Computed values

compound	symmetry	system	theory	remark	result
gas-phase reaction SiCl3(OH) → SiCl2(OH) + Cl	-	-	ωB97M(2)//PBE0-D3(BJ)	-	reaction enthalpy for bond cleavage at 298 K 469.8 kJ/mol
dissociative attachment of a free electron to an isolated CH molecule producing C and H⁻	-	-	B2GP-PLYP-D3(BJ)//ωB97X-D3(BJ)	not checked against measurements	E_th (thermochemical, 0 K) 2.85 eV
peroxo defect of charge +2 arising from hole self-trapping in noncrystalline Ga-Zn oxide (Ga:Zn molar ratio 5:1)	-	on atoms within a few Å of an O site at the top of the valence band, originally bonded to Ga at 1.81 Å, Zn at 1.88 Å, Zn at 1.96 Å	HSE	a learned potential made the glass; not checked against measurements, and a related check on crystals missed; a single hole may be bound too weakly; one site in one model	U_eff 0.24 eV
TiI₄(ads) → TiI₃(ads) + I(ads) on TiSi₂(111) (C54 phase, Si termination, Ti precoverage 17.6 nm⁻²)	-	1.36 nm² cell	optB88-vdW//rev-vdW-DF2	the same calculation in rev-vdW-DF2 missed its lab check on clean surfaces' barriers	E_TS − E(gas-phase reactant) -6.28 eV
electron-impact fragmentation of IrH(PF₃)₂ gas into the cation Ir(PF₃)₂⁺ and the atomic anion H⁻	-	-	ωB97M-V//ωB97X-D3(BJ)	not checked against measurements	E_th (thermochemical, 0 K) 10.00 eV
rutile germanium oxide	-	point defect Mgᵢ, in the lowest form on its migration path	r²SCAN	not checked against measurements	defect relaxation volume in charge state +2 at E_F = E_VBM 15.3 Å³; relaxation volume (charge state +2, electron reservoir at the CBM) 31.7 Å³
the gas-phase dissociation ReO2Me → Re(O)Me + O	-	-	B2GP-PLYP-D3(BJ)//ωB97X-D3(BJ)	not checked against measurements	BDE at 0 K 7.06 eV
H_i defect in amorphous In-Ga oxide, cation ratio In:Ga = 1:1	-	mean over O sites bonded to 4 In	r²SCAN	a learned potential made the glass; not checked against measurements	relative site energy versus the average O site (q = +1) 0.15 eV
V_O in a-In-Ga-Zn-O (In:Ga:Zn = 10:1:1)	-	177-atom sample no. 3	HSE06 (relaxed in HSE06) + transition-state theory with r2SCAN prefactors	a learned potential made the glass; not checked against measurements; corrected for the glass's own relaxation	activation energy of diffusion for the defect in the +2 charge state, 100–400 °C 1.37 eV; log10 D_0 (cm²/s), q = +2, 100–400 °C -1.0
dried a-SiO₂ with strained, exposed Si sites and 1.4 free OH/nm²	-	HfCl4 adsorbed on a full inhibitor layer of aniline (bound by aniline → C6H6N* + H*; 1.4 per nm²), 1.45 nm² cell	HSE06-D3(BJ)//r2SCAN+rVV10	not checked against measurements; one patch of a glass that a learned potential made; the slab has a lower form	adsorption energy for molecular (undissociated) adsorption, negative if favourable -1.32 eV
the reaction CH3C(CH2)OH* → CH3C(CH)OH* + H* on Si-terminated CoSi2(111)	-	-	optB88-vdW//rev-vdW-DF2	not checked against measurements	reaction energy at infinite separation of the adsorbed species -0.16 eV
non-crystalline In₂O₃	-	In atom (bonded to 5 O; to 6 O without the defect; 3.97 Å from the defect) at interstitial H (charge -1; as H on metal; nearest metals In at 1.9 Å, In at 2.0 Å, In at 2.8 Å, In at 2.8 Å and In at 3.1 Å)	r²SCAN	such values missed their lab check, which had only other elements; a learned potential made the glass; usually not the lowest form at this charge; includes a lasting rearrangement of the glass	C_Q(¹¹⁵In) -226 MHz; electric field gradient asymmetry parameter 0.43
gas-phase dissociative electron attachment e⁻ + NiCpF → NiCp + F⁻	-	-	r2SCAN-D4//ωB97X-D3(BJ)	not checked against measurements	E_th (thermochemical, 0 K) 2.25 eV
porous low-k organosilicate glass (SiCOH) with two methyl groups per three Si atoms (simulated as Si₂₇C₁₈O₄₅H₅₄)	-	reaction Si-O + H2O → Si-OH + H-O of one molecule with one Si-O bond, mean over 3 typical bonds	PBE0-D3(BJ) on r2SCAN+rVV10 geometries	the same calculation in r2SCAN+rVV10 missed its lab check on reaction energies; the glass is a bond-switching model	E(product) − E(empty glass) − E(free molecule) 0.07 eV
bare (111) surface of cubic bixbyite Y₂O₃	-	etch step HCl(g) → Cl (on 3 Y) + H (on 1 O) (HCl splitting its H-Cl bond, starting over Y and O), 1.94 nm² cell	HSE06-D3(BJ)//r2SCAN+rVV10	-	computed energy gap E_g of the thin slab with its surface states prior to the reaction 4.36 eV; energy of the highest occupied state of the initial slab, referenced to vacuum -6.38 eV; E_LUMO − E_vac of the slab before reaction -2.01 eV; computed gap between the highest occupied and lowest unoccupied levels of the thin slab with adsorbed products, including surface states 4.38 eV
Al1 Au2	Pnma, orthorhombic	r2SCAN structure, axes b < a < c	PBEsol + Boltzmann transport with a constant mean free path	the same calculation in r2SCAN missed its lab check	295 K ordinary Hall coeff. (low field, B along a, − for electrons, + for holes) 2.63 ×10⁻¹⁰ m³/C; initial slope dρ_H/dB of the ordinary Hall resistivity for B ∥ b at 295 K (negative if electron-like) 0.913 ×10⁻¹⁰ m³/C; weak-field ordinary Hall constant at 295 K for a c-axis field (positive if hole-like) 4.81 ×10⁻¹⁰ m³/C; direction-averaged ordinary low-field Hall coefficient R_H at 295 K (negative for electrons) 2.78 ×10⁻¹⁰ m³/C